Calculated properties

r2SCAN gives MgNi3Si2 (P63/mmc) a Fermi-level DOS projected onto Ni 3d orbitals (per eV per Ni atom) of 0.45 and a Fermi-level DOS projected onto Si 3p orbitals (per eV per Si atom) of 0.30. r2SCAN+rVV10 predicts that CsRb<sub>3</sub>Na<sub>2</sub>I<sub>6</sub> (cesium rubidium sodium iodide) (C2/m, no. 12) has a shortest Na–I bond length of 3.24 Å, a shortest Rb–I bond length of 3.49 Å and a shortest Cs–I bond length of 3.66 Å. r2SCAN+rVV10 predicts that Ba<sub>2</sub>Ag<sub>4</sub>SnSb<sub>3</sub> (barium silver tin antimonide) (P-4m2, no. 115) has an optical dielectric constant (real part, 633 nm) of 7.3 and an imaginary part of the relative permittivity at 633 nm of 8.9. HSE06 gives CeNbN<sub>3</sub> (cerium niobium nitride) (P2<sub>1</sub>/m, no. 11) a calculated VBM–CBM gap of 2.10 eV. r2SCAN+rVV10 predicts that Sn4GeTe4Se (R3m) has a V/N of 30.0 A^3/atom. r2SCAN predicts that CsKB<sub>2</sub>F<sub>8</sub> (R-3m, no. 166) has a heat of formation of -3.26 eV per atom. r2SCAN gives Pd<sub>2</sub>As (palladium arsenide) (Amm2, no. 38) a spectral position of the reflectivity minimum of 460 nm and a reflectance at the dip of 45 %. r2SCAN predicts that the Rh-Zn-Ga compound RhZn<sub>2</sub>Ga (P6<sub>3</sub>/mmc, no. 194) has a ⟨q<sub>Bader</sub>⟩(Rh) of -1.02 e, a ⟨q<sub>Bader</sub>⟩(Zn) of 0.31 e and a ⟨q<sub>Bader</sub>⟩(Ga) of 0.41 e. r2SCAN+rVV10 gives C17H10ClN3O2 (P-1) a ⟨q<sub>Bader</sub>⟩(C) of 0.20 e, a ⟨q<sub>Bader</sub>⟩(H) of 0.09 e, a ⟨q<sub>Bader</sub>⟩(O) of -1.19 e, a ⟨q<sub>Bader</sub>⟩(N) of -0.54 e and a ⟨q<sub>Bader</sub>⟩(Cl) of -0.26 e. r2SCAN gives Mn2Ni3Ga (P-3m1) a shortest Mn–Ni bond length of 2.49 Å and a shortest Ni–Ga bond length of 2.52 Å. r2SCAN predicts that La2PtAu2 (C2/m) has a Fermi-level DOS projected onto La 5d orbitals (per eV per La atom) of 0.80, a Fermi-level DOS projected onto La 4f orbitals (per eV per La atom) of 0.080, a Fermi-level DOS projected onto Pt 5d orbitals (per eV per Pt atom) of 0.11 and a Fermi-level DOS projected onto Au 5d orbitals (per eV per Au atom) of 0.048. r2SCAN+U+rVV10 shifted to the HSE06 gap predicts that TlZnCrCl<sub>6</sub> (thallium zinc chromium chloride) (P312, no. 149) has a long-wavelength index of refraction of 1.91, an ion-clamped dielectric constant of 3.65, an index of refraction n for 589 nm light of 1.97, a Δn(λ → ∞) of 0.019, a 589 nm birefringence of 0.024 and a V<sub>d</sub> of 19.